Computed values

Holes in Rb<sub>2</sub>Se<sub>2</sub> (space group P-62m) was studied in r²SCAN with spin–orbit coupling (remark: The undoped crystal's own electrons and holes change the coefficient by 10 μV/K or more up to 10¹⁹ per cm³ at 900 K, and the second set's often at heavier doping and lower temperature too. Those values hang on the gap, and on giving electrons and holes the same relaxation time. r2SCAN usually makes a gap too narrow. HSE06 gives these bands a gap of 1.74 eV), where its Seebeck coefficient at 300 K (doping 1e+18 per cm³) equals 629 μV/K, its Seebeck coefficient at 300 K (doping 1e+19 per cm³) equals 432 μV/K, its Seebeck coefficient at 300 K (doping 1e+20 per cm³) equals 243 μV/K and its Seebeck coefficient at 300 K (doping 1e+21 per cm³) equals 108 μV/K.

Within DFT-r2SCAN, ULa<sub>3</sub>O<sub>6</sub>Cl<sub>3</sub> (space group P6<sub>3</sub>/m) (at 300 K) is found to have a lattice thermal conductivity of 1.6 W/(m K), an isotopically pure lattice thermal conductivity of 1.7 W/(m K), a lattice thermal conductivity in 100 nm grains of 1.4 W/(m K), a lattice thermal diffusivity of 0.79 mm²/s, an isochoric heat capacity of 2.08 MJ/(m³ K) and a heat capacity weighted anharmonic linewidth percent of frequency of 2.9.